DFT results

Compound; Symmetry; Case; Functional; Remark; Result
molybdenum; Im3̄m, cubic; uniaxial deformation normal to the (111) planes, Poisson effect suppressed; DFT-r2SCAN; past the first instability in r2SCAN; "lowest normal-mode frequency of a small supercell at tensile strain ε = 15% (centre-of-mass translations omitted, negative for an unstable mode) -0.48 THz; lowest normal-mode frequency of a small supercell at tensile strain ε = 18% (centre-of-mass translations omitted, negative for an unstable mode) -1.13 THz; lowest normal-mode frequency of a small supercell at tensile strain ε = 27% (centre-of-mass translations omitted, negative for an unstable mode) -2.61 THz"
amorphous In-Zn oxide (In:Zn = 2:1); -; "O atom (bonded to 2 In and 2 Zn; 2.79 Å from the defect) at interstitial H (charge -1; as H on metal; nearest metals Zn at 1.6 Å, Zn at 1.7 Å, In at 3.0 Å, Zn at 3.3 Å and In at 3.4 Å)"; DFT-r2SCAN; "not checked against measurements; a learned potential made the glass; usually not the lowest form at this charge; without the cell's charged background, about 0.2 eV higher per unit of positive charge; with the core hole its sign may differ"; "O 1s binding energy shift without final-state effects, relative to the O average in the defect-free film 0.10 eV; initial-state contribution to the O 1s binding energy shift, referenced to the same atom with no defect present -0.10 eV"